Crystal  Symmetry  Case  Functional  Theoretical smallest direct gap [eV]
tin sesquisulfide (Sn2S3)  P2_1/m  two-dimensional (2D) nanosheet, 1L  HSE06  2.091
Pb2 S3 Sn1  Imm2  (100) surface, 8.3 Å thick  r²SCAN  1.344